pristine (111) facet of Cu, ordered monolayer of the phosphonic acid C4H11O3P (R-PO(OH)2 → RPO3H* + ½ H2, R = butyl), molecules packed at 5.21 per nm², 2 to a cell / BEEF-vdW on rev-vdW-DF2 geometries (remark: this kind of calculation missed its lab check; such changes were mostly too negative) / work function difference (coated minus uncoated) -0.93 eV